First-principles data

BaSrTi2O6 [Pmm2] by SCAN => volume 12 Å3/atom
Ag2In2NF [P4mm], at 10 GPa by r²SCAN => volume 15 Å3/atom